First-principles data

At the rev-vdW-DF2//r2SCAN+rVV10 level, SiF4 adsorbed on fluorinated α-Al2O3(0001), with 15.3 bridging F per nm² (coverage 0.73 per nm², intact) (remark: not checked against measurements) shows an adsorption energy (negative if bound) of -0.18 eV.
According to hybrid DFT (HSE06), P on S's site in free-standing monolayer GeS (puckered) has a favored charge state with the Fermi energy at the gap centre of -1 e, a most positive stable charge state of 1 e and a lowest accessible stable charge state q of -1 e.
At the r2SCAN molecular dynamics level, the recoil ejection of Cl from the surface of Cu(100), with half a layer of Cl in fourfold hollows (c(2×2)) (single trajectory, topmost Cl bonded to 4 Cu atoms of the slab and given 3.755 eV of kinetic energy along the outward normal, 1.01 nm² supercell, T = 0 K) (remark: the fragment may still share charge with the slab where its flight was stopped) shows an outward z-displacement of Cl at time 13.28 fs of 0.58 angstrom, an outward z-displacement of Cl at time 24.74 fs of 1.03 angstrom, an outward z-displacement of Cl at time 40.91 fs of 1.56 angstrom, an outward z-displacement of Cl at time 60.56 fs of 2.09 angstrom, an outward z-displacement of Cl at time 79.95 fs of 2.53 angstrom and an outward z-displacement of Cl at time 106.24 fs of 3.06 angstrom.
According to DFT-LDA, lithium- and gallium-codoped wurtzite ZnO, with 8.33% and 8.33% of cation sites occupied, respectively (0 GPa, Zn40Li4Ga4O48 quasirandom supercell, single configuration) (remark: the same calculation in r2SCAN+rVV10 missed its lab check) has a high-frequency relative permittivity ε∞ perpendicular to c of 4.81 and an ε∞ (E ∥ c) of 4.85.
At the rev-vdW-DF2 level, NH2 adsorbed on Rh(111) precovered with 7.9 NH per nm² (1.01 nm² cell) (remark: the layer rearranges into a higher form than its reference, and a lower one may exist) shows a net QTAIM charge on the adsorbate of -0.28 e, a work function change upon adsorption, ΔΦ of -0.19 eV and a largest harmonic frequency of the adsorbed species of 3427 cm^-1.
According to HSE06 on r2SCAN geometries, an O atom (bonded to 3 In and 1 Zn; 3.36 Å from the defect) at interstitial H (charge -1; as a hydroxyl; nearest metals In at 2.6 Å, Ga at 2.7 Å, In at 2.7 Å, In at 3.1 Å and Zn at 3.2 Å) in non-crystalline In–Ga–Zn oxide with [In]:[Ga]:[Zn] = 10:1:1 (remark: such values missed their lab check; a learned potential made the glass; metals trap two of the electrons, and in HSE06 such forms are almost never as stable as charge +1; includes a lasting rearrangement of the glass) has a C_Q (e²qQ/h) of ¹⁷O of 2.84 MHz.
According to r2SCAN+rVV10//rev-vdW-DF2, the reaction N2H4* → NH2NH* + H* on Mo(110) precovered with 10.7 F per nm² (1.12 nm² cell) (remark: the same calculation in rev-vdW-DF2 missed its lab check on clean surfaces' barriers; the layer has a lower arrangement that the search missed; the layer rearranges into a higher form than its reference, and a lower one may exist) has an activation energy from the adsorbed reactant of 0.90 eV, a reverse activation energy relative to the separately adsorbed products of 1.72 eV and a transition-state energy relative to that on the clean surface, both referenced to the gas phase of 0.02 eV.
At the hybrid DFT (HSE06) level, the C_i defect in β-N4Si3 (charge +1, spin 1/2, about C1 symmetry, nucleus: N with 1 C at 1.36 Å and 2 Si at 1.72 Å, 1.36 Å from the atom with the most spin) shows a p-projected spin magnetization within the atom's PAW sphere of 0.024 electrons.